Computed values

| compound | symmetry | method | result |
|---|---|---|---|
| Ti2TaP | #63 | r2SCAN | N(EF) including spin-orbit coupling 0.62 per eV per atom; binding energy per atom relative to free atoms (SOC included) 5.90 eV atom⁻¹ |
| Ca2MnPt2 | #71 | r2SCAN | N(EF) including spin-orbit coupling 0.50 per eV per atom; binding energy per atom relative to free atoms (SOC included) 4.37 eV atom⁻¹ |
| Ta4Nb3W | #53 | r2SCAN | N(EF) including spin-orbit coupling 1.16 per eV per atom; binding energy per atom relative to free atoms (SOC included) 7.10 eV atom⁻¹ |
| Ac5Zr2O12 | #12 | r2SCAN | N(EF) including spin-orbit coupling 0.56 per eV per atom |
| MgIr2Si | #123 | r2SCAN | N(EF) including spin-orbit coupling 0.34 per eV per atom; binding energy per atom relative to free atoms (SOC included) 5.39 eV atom⁻¹ |
| Ba3Au4Ge2 | #12 | r2SCAN | N(EF) including spin-orbit coupling 0.57 per eV per atom |
| Ba3Ag2Sb4 | #12 | r2SCAN+rVV10 | N(EF) including spin-orbit coupling 0.12 per eV per atom |
| SrMg2Ir4Si4 | #121 | r2SCAN | N(EF) including spin-orbit coupling 0.41 per eV per atom |